Compound; Case; Functional; Remark; Result
bare amorphous InGaZnO4; "surface Zn atom (bonded to 3 O, and to C of the adsorbate; 1.0 Å below the adsorbate-free surface's top heavy atom) beside intact adsorbed AlEt3, coverage 0.86 per nm²"; PBEsol ΔSCF on r²SCAN+rVV10 geometries; "its lab check passed, but had no case like this; one small patch, and a learned potential made the glass; at best metastable, as a reacted form is lower"; core-level Zn 2p3/2 binding-energy shift (relative to the substrate's own line) 0.68 eV
hydroxyl-terminated wurtzite ZnO(0001) with bridging OH at a surface density of 5.6 nm⁻²; "Zn atom (in C2H5O3Zn; bonded to C, and to 2 O of the surface) of the adsorbed product of the step O-ZnEt* + O3 → O-Zn(CH2CH2-OOOH)* (earlier: ZnEt2 binds at O-H and loses Et as C2H6), surface concentration Γ = 0.92 nm⁻²"; PBEsol ΔSCF on r²SCAN+rVV10 geometries; "not checked against measurements; the slab has an unscreened polarization field; the product may have lower forms"; core-level Zn 2p3/2 binding-energy shift (relative to Zn bonded to 2 C in gaseous ZnEt2) -3.50 eV